DFT results

| Formula | Symmetry | System | Theory | Result |
|---|---|---|---|---|
| 2H-tungsten disulfide | P63/mmc | +3.38% shear deformation between [11-20] and [0001] | HSE06+D3 | lowest optical phonon frequency at Γ (imaginary shown as negative) 18.82 cm⁻¹ |
| CaMgGe | F-43m | - | PBEsol on HSE06 bands + SOC | electron mobility averaged over all directions at 300 K 204.0 cm²/(V s) |